First-principles data

Formula	Space group	Theory	Result
KLiCoO₃	Cmcm, #63	r2SCAN+U	average volume per atom 11.8 Å³ per atom
Ca₅Cu₂Sn₅	Immm, #71	r²SCAN	average volume per atom 25.6 Å³ per atom
YMgIn	P6₃/mmc, #194	r²SCAN	Y 4d projected DOS at the Fermi level (states/eV per Y atom) 1.10; In 5s projected DOS at the Fermi level (states/eV per In atom) 0.007; In 5p projected DOS at the Fermi level (states/eV per In atom) 0.40
Na₃LiZr₂S₆	C2/m, #12	r²SCAN	computed energy band gap 2.01 eV